Simulation summary

| formula | space group | case | method | remark | nuclear quadrupole coupling constant of ¹¹B [MHz] | Voronoi spin population of the atom [electrons] |
|---|---|---|---|---|---|---|
| h-BN | P6_3/mmc | Mg–C defect pair (Mg(B)–C(B)), at the measured lattice, charge -1, spin 1/2, about C1 symmetry, nucleus: B with 3 N at 1.43 to 1.44 Å, 2.47 Å from the atom with the most spin | r2SCAN on HSE06 geometries | this charge is never the stable one | 3.58 | 0.026 |